{"formula": "InGaZnO4 (amorphous, low density, 4.75 g/cm³)", "case": "O atom (bonded to 1 In, 1 Ga and 1 Zn; to 1 In, 1 Ga and 2 Zn without the defect; 2.56 Å from the defect) at an O vacancy (charge 0; the missing O was bonded to 1 In, 1 Ga and 1 Zn; nearest metals In at 1.6 Å, Ga at 1.7 Å, Zn at 1.8 Å, In at 3.7 Å and Zn at 4.0 Å)", "xc": "LAK on r²SCAN geometries", "remark": "such values missed their lab check; a learned potential made the glass; the sign means little, as η is near 1", "nuclear quadrupole coupling constant C_Q of ¹⁷O [MHz]": -4.39}